[r²SCAN] Ba3SrRu2O9 [C2/c]: gap slope with pressure = -10.4 meV/GPa, calculated gap slope with log volume = 0.98 eV, calculated least direct gap slope with log volume = 0.94 eV, log moment slope with log volume = 0.40, hydrostatic bulk modulus = 95.1 GPa